Simulation summary

Compound  Symmetry  Case  Theory  Result
Mn2Pd2Au  No. 12  -  r2SCAN  EFG tensor eigenvalue V_zz for Au -12.4 ×10²¹ V/m²; EFG asymmetry parameter η at the Au site 0.96; size of the Au NMR quadrupolar coupling C_Q 163 MHz; highest Au NQR frequency 93.4 MHz
K2PdCl4  No. 123  -  r2SCAN+rVV10 and r2SCAN  e⁻ polaron eff. mass 3.5 m_e
Ba3Sr3Sb2N2  P63/mmc  Ba on Sr's site, in the growth that favours it most  r2SCAN+rVV10 with HSE06 band edges  formation energy E_f of the defect with charge +1 for a Fermi level at the top of the valence band 0.32 eV; formation energy E_f of the defect with charge 0 for a Fermi level at the top of the valence band 0.12 eV
FeCoSi  No. 164  -  r2SCAN  ΔE_f -0.35 eV/atom